First-principles data

Within DFT (r2SCAN), barium zinc orthosilicate (P6_3, #173) is found to have a crystallographic density D_x of 4.67 g cm⁻³, an energy relative to competing phases of 15 meV atom⁻¹ and a cohesive energy E_c of 5.58 eV atom⁻¹. Within r²SCAN+rVV10, MgH2F4 (Pmn21) is found to have a crystallographic density D_x of 2.64 g cm⁻³, an energy relative to competing phases of 14 meV atom⁻¹ and a cohesive energy E_c of 4.04 eV atom⁻¹. Within DFT (r2SCAN), TiTa2Al2C4 (R-3m, #166) is found to have a crystallographic density D_x of 8.12 g cm⁻³, a cohesive energy E_c of 7.01 eV atom⁻¹ and an electronic DOS g(E_F) of 0.248 per eV per atom. Ca2Ir2I (P-6m2, #187) was studied in DFT (r2SCAN), where its crystallographic density D_x equals 7.29 g cm⁻³, its cohesive energy E_c equals 4.85 eV atom⁻¹ and its electronic DOS g(E_F) equals 0.355 per eV per atom. Experimentally, Zn3(BO3)(PO4) (Cm) has a density of 4.442 g/cm³ (monoclinic, calculated from X-ray cell). Within DFT (PBEsol), α-zinc borate phosphate is found to have a crystallographic density D_x of 4.42 g cm⁻³. Within DFT (r2SCAN), KNbO2 (P63/mmc) is found to have a crystallographic density D_x of 5.39 g cm⁻³, an energy relative to competing phases of 20 meV atom⁻¹ and a cohesive energy E_c of 5.57 eV atom⁻¹. Within DFT (r2SCAN), Rb2PtH6 (P6_3mc, #186) is found to have a crystallographic density D_x of 4.22 g cm⁻³, an energy relative to competing phases of 19 meV atom⁻¹ and a cohesive energy E_c of 2.81 eV atom⁻¹. Within DFT (PBE), Ni5PtBe4 (P4/nmm, #129) is found to have a crystallographic density D_x of 8.87 g cm⁻³, an energy relative to competing phases of 65 meV atom⁻¹, a cohesive energy E_c of 4.80 eV atom⁻¹ and an electronic DOS g(E_F) of 0.62 per eV per atom. Within r²SCAN+D4, CdSb2O4 (Pbcn, #60) is found to have a crystallographic density D_x of 5.78 g cm⁻³. Within DFT (r2SCAN), Lu5Pt2Sn (I4/mcm, #140) is found to have a crystallographic density D_x of 12.03 g cm⁻³, an energy relative to competing phases of 16 meV atom⁻¹, a cohesive energy E_c of 5.52 eV atom⁻¹ and an electronic DOS g(E_F) of 0.83 per eV per atom. In the lab, CaHPO4 (P-1) shows a density of 2.9 g/cm³. dicalcium phosphate (P-1, #2) was studied in DFT (r2SCAN), where its crystallographic density D_x equals 2.88 g cm⁻³, its energy relative to competing phases equals 36 meV atom⁻¹ and its cohesive energy E_c equals 5.29 eV atom⁻¹. Within DFT (PBE), zirconium monosulfide (P4/nmm, #129) is found to have a crystallographic density D_x of 5.69 g cm⁻³, an energy relative to competing phases of 183 meV atom⁻¹, a cohesive energy E_c of 6.11 eV atom⁻¹ and an electronic DOS g(E_F) of 0.72 per eV per atom. Within DFT (PBE), La2PTe (R-3m, #166) is found to have a crystallographic density D_x of 5.90 g cm⁻³, an energy relative to competing phases of -78 meV atom⁻¹, a cohesive energy E_c of 5.26 eV atom⁻¹ and an electronic DOS g(E_F) of 0.48 per eV per atom. Within DFT (PBE), ordered PtCd0.5Zn0.5 (P4/mmm, #123) is found to have a crystallographic density D_x of 14.72 g cm⁻³, an energy relative to competing phases of -8 meV atom⁻¹, a cohesive energy E_c of 3.68 eV atom⁻¹ and an electronic DOS g(E_F) of 0.24 per eV per atom. BaCa2(O2)3 (C2/c, #15) was studied in r²SCAN+rVV10, where its crystallographic density D_x equals 4.20 g cm⁻³ and its cohesive energy E_c equals 4.81 eV atom⁻¹. Within DFT (r2SCAN), Rh6Ir3Au (P4/mmm, #123) is found to have a crystallographic density D_x of 16.21 g cm⁻³, an energy relative to competing phases of 40 meV atom⁻¹, a cohesive energy E_c of 5.70 eV atom⁻¹ and an electronic DOS g(E_F) of 0.97 per eV per atom. In experiments on AuIn2 (Fm-3m), the density is 10.3 g/cm³. fluorite-type AuIn2 was studied in r²SCAN+rVV10, where its crystallographic density D_x equals 10.20 g cm⁻³, its energy relative to competing phases equals -60 meV atom⁻¹, its cohesive energy E_c equals 3.33 eV atom⁻¹ and its electronic DOS g(E_F) equals 0.32 per eV per atom. Within r²SCAN+rVV10, YbPd (Pm-3m, #221) is found to have a crystallographic density D_x of 11.38 g cm⁻³ and an electronic DOS g(E_F) of 2.39 per eV per atom. Cs2PdPt2S4 (Fmmm, #69) was studied in r²SCAN+rVV10, where its crystallographic density D_x equals 6.29 g cm⁻³. NaCaSb (F-43m, #216) was studied in r²SCAN+rVV10, where its crystallographic density D_x equals 3.11 g cm⁻³, its energy relative to competing phases equals 21 meV atom⁻¹ and its cohesive energy E_c equals 2.99 eV atom⁻¹. BaLa2C6 (Fmmm) was studied in r²SCAN+rVV10, where its crystallographic density D_x equals 4.71 g cm⁻³, its cohesive energy E_c equals 6.57 eV atom⁻¹ and its electronic DOS g(E_F) equals 0.263 per eV per atom. BaPaRhIr (P2_1/m, #11) was studied in DFT (r2SCAN), where its crystallographic density D_x equals 11.01 g cm⁻³, its energy relative to competing phases equals 25 meV atom⁻¹, its cohesive energy E_c equals 5.94 eV atom⁻¹ and its electronic DOS g(E_F) equals 0.56 per eV per atom. Within DFT (r2SCAN), K3GdO3 (C2/m, #12) is found to have a crystallographic density D_x of 3.52 g cm⁻³, an energy relative to competing phases of 107 meV atom⁻¹ and a cohesive energy E_c of 4.22 eV atom⁻¹. Within DFT (r2SCAN), TlCa2BiO6 (R3, #146) is found to have a crystallographic density D_x of 6.87 g cm⁻³, an energy relative to competing phases of 23 meV atom⁻¹ and a cohesive energy E_c of 4.42 eV atom⁻¹.